| Compound | Symmetry | Method | Result |
|---|---|---|---|
| Ba2HfTiS6 | P21/c | r²SCAN+rVV10 | magnetic moment per atom 0.00 μ_B/atom |
| Ba₃ScRhBi₄ intermetallic | Cm | r2SCAN | volume 35.1 Å³/atom |
| Ni2SiO5 | P21/c | r²SCAN+U | largest site-resolved magnetic moment 1.51 μ_B; saturation magnetization 0.29 T; unsigned degree of spin polarisation at EF 100 %; energetic preference for ferromagnetism over the lowest-lying alternative ordering 10 meV per magnetic atom |
| nickel indium oxide Ni₃In₂O₆ | C2/m | r2SCAN | largest site-resolved magnetic moment 1.63 μ_B; saturation magnetization 0.00 T; energetic preference for ferromagnetism over the lowest-lying alternative ordering -6 meV per magnetic atom |
| uranium titanium carbide U₂TiC₂ | Cmce | r2SCAN | calculated density 13.33 g cm⁻³; signed distance to the hull of all other phases (positive above) 74 meV atom⁻¹; atomisation energy per atom 6.64 eV atom⁻¹; N(EF) 0.88 per eV per atom |
| SrB₄O₇ | P2₁2₁2 | G0W0 with the Bethe-Salpeter equation (from r²SCAN) | G0W0-BSE energy of the first direct exciton 10.07 eV; computed binding energy of the exciton associated with the optical gap 1.21 eV |
| lithium calcium germanide LiCaGe₃ | P3̄m1 | PBEsol | shear modulus G 26 GPa; Young's modulus 67 GPa |
| tantalum cobalt arsenide TaCo₂As₃ | Pnma | r²SCAN+rVV10 | calculated density 9.25 g cm⁻³; signed distance to the hull of all other phases (positive above) 174 meV atom⁻¹; atomisation energy per atom 4.80 eV atom⁻¹; N(EF) 0.35 per eV per atom |
| BiPoONF₂ | Pmm2 | r2SCAN | bulk modulus B 121 GPa |
| LiTiVC₁₄S₄ | P1 | r2SCAN | calculated density 2.60 g cm⁻³; signed distance to the hull of all other phases (positive above) 39 meV atom⁻¹; atomisation energy per atom 6.60 eV atom⁻¹; N(EF) 0.12 per eV per atom |
| Li7Mn20O40 | Cm | r²SCAN+U | calculated density 4.23 g cm⁻³; signed distance to the hull of all other phases (positive above) 29 meV atom⁻¹ |
| manganese iridium silicide MnIrSi | P6̄2m | r2SCAN | bulk modulus B 201 GPa |